Computed values

Within r²SCAN, Ar segregated at the Σ9 (114)[1-10] symmetric tilt grain boundary in bcc Mo (one solute atom per 0.84 nm²) (remark: not checked against measurements) is found to have a surface binding energy of the solute relative to a substitutional site in bulk Mo, negative for binding, at the most stable site on either fracture surface of -8.64 eV.